r²SCAN gives rhombohedral SrSi9 (R-3m, #166) an energy above the lowest-energy combination of other phases of 19 meV per atom and a density of states at the Fermi energy of 0.05 per eV per atom. r²SCAN gives Rh40Be19Si21 (I4/m) an energy above the lowest-energy combination of other phases of 36 meV per atom and a cohesive energy of 5.67 eV per atom. r²SCAN gives monoclinic Cs3Ag3Bi2 (C2/m, #12) (remark: with spin-orbit coupling) an energy above the lowest-energy combination of other phases of 54 meV per atom. r²SCAN predicts that rhombohedral Fe6TeO12 (R-3, #148) has an energy above the lowest-energy combination of other phases of 85 meV per atom. r²SCAN gives monoclinic Sr2YF7 (Cm, #8) an energy above the lowest-energy combination of other phases of -5 meV per atom. r2SCAN+rVV10 gives monoclinic BaSbAs2 (C2/m, #12) an energy above the lowest-energy combination of other phases of -15 meV per atom and a density of states at the Fermi energy of 0.05 per eV per atom. r2SCAN+rVV10 predicts that Re2BrCl7 (P2/c) has an energy above the lowest-energy combination of other phases of 1 meV per atom. r²SCAN predicts that WNiCu2 (P-3) has an energy above the lowest-energy combination of other phases of 68 meV per atom, a cohesive energy of 5.06 eV per atom and a density of states at the Fermi energy of 0.48 per eV per atom. r2SCAN+rVV10 gives triclinic Sc4Se5 (P-1, #2) an energy above the lowest-energy combination of other phases of -1 meV per atom. r²SCAN gives orthorhombic BaSr3Pt5 (Pbcm, #57) an energy above the lowest-energy combination of other phases of 10 meV per atom and a cohesive energy of 4.89 eV per atom. r²SCAN gives MgAl2O4 (R3m) an energy above the lowest-energy combination of other phases of 171 meV per atom. r²SCAN predicts that Be3P2 (I41/acd) has an energy above the lowest-energy combination of other phases of -92 meV per atom. r²SCAN predicts that BaCa2LaMnFeNb2O12 (Cc) has an energy above the lowest-energy combination of other phases of 45 meV per atom. r2SCAN+U predicts that rhombohedral Mg7NiMn6O14 (R-3, #148) has an energy above the lowest-energy combination of other phases of 24 meV per atom. r2SCAN+rVV10 gives triclinic PtVSbS6 (P-1, #2) an energy above the lowest-energy combination of other phases of 22 meV per atom. r²SCAN predicts that MgGa2TiO6 (P-1) has an energy above the lowest-energy combination of other phases of 29 meV per atom and a cohesive energy of 5.56 eV per atom.